Simulation summary

When an unsaturated bond on a Si atom bonded to three C atoms, close to the interface of SiO2 on the polar faces of 4H-SiC, model 3 (0.6 Å into the 4H-SiC from interface 1, the Si face, (0001), of 4H-SiC against SiO2, total charge 0, reaction: Si• + NH3 → Si-NH2 + H) is calculated with HISS (remark: one path at one site in one model; the dangling bond's spin starts on another atom; the bonds that change differ from those named; the released atom ends up bonded, not free; not checked against measurements), the energy change from the isolated neutral dangling bond and gaseous NH3 to the initial state is -0.87 eV, the ΔETS vs. DB⁰ + NH3(g) is -0.05 eV and the final-state energy relative to the isolated neutral dangling bond and gas-phase NH3 is -2.09 eV.